Q: What does r²SCAN give for SrCa<sub>3</sub>Si<sub>8</sub> (space group C222)?
A: The energy of mixing from SrSi2 and CaSi2 in the I41/amd structure is 5.305 meV/atom.